Simulation summary

When tetragonal ordered Hg0.5Zn0.5Te [I-42d] (at 3 GPa) is calculated with PET-OMAD-S (machine-learned potential), the lowest optical phonon at the zone centre (negative if imaginary) is 10.14 cm⁻¹.
When rhombohedral MgCd2Zn2O5 [R3m] (+1% (10-10) biaxial strain) is calculated with SevenNet-0+D3(BJ) (machine-learned potential), the lowest optical phonon at the zone centre (negative if imaginary) is 35.86 cm⁻¹.